## RbAc2Ag5Sn (P-6m2)
r²SCAN results
volume: 30.1 Å^3/atom